a mean-field microkinetic model on RPBE//rev-vdW-DF2 (worse than guessing on published processes) gives a three-step thermal ALD cycle Ru(dmpd)2 → O2 → H2 depositing Ru on Ru(10-15) (doses: 10 Pa for 2 s then 100 Pa for 10 s then 100 Pa for 10 s, with 5 s purges, dmpd: 2,4-dimethylpentadienyl) (remark: this model missed its lab check; every site acts as a step edge in the model; the precursor already loosens a ligand as it lands; the model has no sink for the precursor's carbon, so any that stays limits growth; no growth of Ru; that may be false, as this functional puts deposition too far uphill) a net number of Ru atoms deposited per unit area per cycle at 100 °C of 0.00 atoms/nm².